Computed values

At the DFT (r2SCAN) level, rhombohedral HgGaAsS (R3m) (remark: without LO-TO splitting) shows a top zone-centre optical mode of 323 1/cm. At the DFT (r2SCAN) level, orthorhombic Zn3Al5 (Cmmm) shows a ρ of 4.423 g/cm³, a mean NN distance of 2.784 angstrom, a lattice parameter a of 7.879 angstrom, a lattice parameter b of 7.929 angstrom, a unit cell dimension c of 3.979 angstrom and a ⟨d⟩ from the Zn site to its 12 NNs of 2.799 angstrom. At the hybrid DFT (HSE06) level, orthorhombic In2S2Se (Immm) shows a computed energy band gap of 1.06 eV. At the DFT (r2SCAN) level, tetragonal K2AlH5 (P4/mmm) shows a cell volume per atom of 15.4 Å^3/atom.